Simulation summary

HSE06+D3(BJ) predicts that tetragonal sodium hydroselenide (NaHSe) (P4mm, No. 99) (remark: doubtful: it includes the strain energy of another functional's geometry) has a total-energy difference E − E_P4/nmm of 67.27 meV atom⁻¹.

rSCAN predicts that hexagonal ruthenium monosilicide (RuSi) (P63/mmc, No. 194) (remark: doubtful: it includes the strain energy of another functional's geometry) has a total-energy difference E − E_P4/nmm of 67.69 meV atom⁻¹.